DFT results

Formula & Space group & Method & Calculated E$_{gap}$ [eV] \\
\hline
BaMgCu2P2 & P-3m1 & HSEsol & 0.00 \\